## rhombohedral RhAu₂CsCl₆ (R-3)
PBEsol results
lowest optical phonon at the zone centre (negative if imaginary): 33.77 cm⁻¹